Task: estimate the r2SCAN+rVV10 result for a surface Al atom (bonded to 6 Ni and 4 Al, and to O of the adsorbate; 0.1 Å above the adsorbate-free surface's top heavy atom) beside intact adsorbed H2O on clean NiAl(110) (coverage 1.08 per nm²).
Answer: Al-Ni bond length (min) 2.50 angstrom, largest bond length d(Al–Ni) 2.65 angstrom, d$_{min}$(Al–Al) 2.86 angstrom, longest Al–Al bond 3.02 angstrom and r(Al_surf–O_ads) 2.04 angstrom